First-principles data

Ba<sub>2</sub>SnTiO<sub>6</sub> in P4/mmm, +4.5% [100]/[001] shear strain / DFT-LDA / calculated energy gap 1.99 eV